Calculated properties

Q: What does HISS give for Sr3Bi2Se6 (strontium bismuth selenide) in R-3m (under uniaxial strain of -0.5% in the [1-100] direction)?
A: The computed direct gap E_g,dir is 1.474 eV.

Task: estimate the DFT (PBEsol) result for B1 CdO.
Answer: D(E) averaged from about 0.4 eV below to about 0.4 eV above E_F 0.290 states/eV per atom